Simulation summary

With r²SCAN, we obtain for YNi2ScO6 (space group R3, rhombohedral) a zone-center phonon frequency shift due to spin-phonon coupling of 27 1/cm and a lowest q = 0 optical vibrational frequency among the two magnetically ordered states of 169 1/cm. Calculations on AcTc4Si2 (space group Cmmm) with r²SCAN yield an enthalpy of formation of -0.48 eV/atom. With r²SCAN+U, we obtain for Mg2CoMoO6 (space group R3, rhombohedral) a volume per atom of 10.5 Å³ per atom. With PBE, from the Fermi surface, we obtain for MgIrGa2 (space group P42/mnm) an average unscreened plasma frequency of 2.15 eV.